First-principles data

Formula; Symmetry; Theory; Result
MgIrZnSi; P-3m1; DFT-r2SCAN; "electric field gradient V_zz at Ir -4.83 ×10²¹ V/m²; EFG asymmetry parameter η at the Ir site 0.00; size of the Ir NMR quadrupolar coupling C_Q 95.3 MHz; highest NQR transition frequency for Ir 47.7 MHz"
DyPt2Ge2; I4/mmm, no. 139; DFT-r2SCAN; "electric field gradient V_zz at Pt -1.19 ×10²¹ V/m²; EFG asymmetry parameter η at the Pt site 0.00"
V3Ir2Ga3; P-62m, no. 189; DFT-r2SCAN; "electric field gradient V_zz at Ir -11.3 ×10²¹ V/m²; EFG asymmetry parameter η at the Ir site 0.00"
GaIrCl6; C2, no. 5; r2SCAN+rVV10; "electric field gradient V_zz at Ir 0.85 ×10²¹ V/m²; EFG asymmetry parameter η at the Ir site 0.52; size of the Ir NMR quadrupolar coupling C_Q 16.7 MHz; highest NQR transition frequency for Ir 8.73 MHz"
Mg3Au2Zn4; C2/m; DFT-r2SCAN; "electric field gradient V_zz at Au 13.7 ×10²¹ V/m²; EFG asymmetry parameter η at the Au site 0.12; size of the Au NMR quadrupolar coupling C_Q 181 MHz; highest NQR transition frequency for Au 90.6 MHz"
Sc4Ni2PtCu; R-3m, no. 166; DFT-r2SCAN; "electric field gradient V_zz at Pt -2.17 ×10²¹ V/m²; EFG asymmetry parameter η at the Pt site 0.00"
CeAuSiH; P-3m1, no. 164; DFT-r2SCAN; "electric field gradient V_zz at Au 32.7 ×10²¹ V/m²; EFG asymmetry parameter η at the Au site 0.01; size of the Au NMR quadrupolar coupling C_Q 432 MHz; highest NQR transition frequency for Au 216 MHz"
V4Rh5Pt4; I4/m, no. 87; DFT-r2SCAN; "electric field gradient V_zz at Pt -6.14 ×10²¹ V/m²; EFG asymmetry parameter η at the Pt site 0.75"